Task: estimate the vdW-DF3-opt2 result for the SrPdAgSi2(100) surface in I-4m2, no. 119 (film thickness 8.7 Å).
Answer: work function 4.03 eV

Task: estimate the HSE12s result for the Pd4Au3Sn(100) surface in I4/mmm, no. 139 (film thickness 6.3 Å).
Answer: work function 4.85 eV

Task: estimate the HISS result for the (110) surface of Y2ScAg in P4/mmm (4.9 Å film).
Answer: work function 2.70 eV

Q: What does HISS give for the Pd5Ag(101) surface in P4/mmm, no. 123 (film thickness 10.7 Å)?
A: The work function is 4.89 eV.

Q: What does SCAN+rVV10 give for the (101) surface of IrPtSn4 in P4/mmm (14.8 Å film)?
A: The work function is 4.47 eV.

Task: estimate the PBEsol result for the LaRhSn3(100) surface in I4mm, no. 107 (film thickness 4.7 Å).
Answer: work function 4.24 eV

Q: What does LDA give for a (100)-cut slab of CaZnGa3 (with a thickness of about 8 Å)?
A: The work function is 3.95 eV.

Q: What does PBEsol give for the La2Ni2In(100) surface in P4/mbm, no. 127 (film thickness 11.3 Å)?
A: The work function is 2.73 eV.

Q: What does vdW-DF-cx give for the (10-10) surface of Ti6CoS2 in P-62m (17.3 Å film)?
A: The work function is 3.09 eV.

Q: What does PBEsol+SOC give for the (111) surface of UAl3 in Pm-3m (9.7 Å film) (remark: not the ground state; doubtful)?
A: The work function is 3.69 eV.

Task: estimate the r2SCAN result for a tellurium dopant on a chlorine site in a sheet of RuTlOCl4 (site fraction 1/16) (remark: doubtful).
Answer: work function 6.59 eV

Q: What does r2SCAN+SOC give for the Ru3PtGeSi3(110) surface in P4mm, no. 99 (film thickness 8.5 Å)?
A: The work function is 4.84 eV.

Task: estimate the HSE06 result for the Au6CuAl2(010) surface in Fmmm, no. 69 (film thickness 11.2 Å).
Answer: work function 4.57 eV

Q: What does r2SCAN give for an iron dopant on a platinum site in a sheet of platinum disulfide (with 25% iron)?
A: The work function is 5.94 eV.

Q: What does HISS give for the (100) surface of Pt8PdAl2 in C2/m (13.3 Å film)?
A: The work function is 4.94 eV.

Q: What does r2SCAN+rVV10 give for the ScAl2(10-10) surface in P63/mmc, no. 194 (film thickness 4.6 Å)?
A: The work function is 3.69 eV.